Computed values

MGGAC run on Ta4Ru(110) in No. 87, film 15.3 angstroms in thickness finished: density of states within about 0.2 eV of the Fermi energy = 0.846 states/eV per atom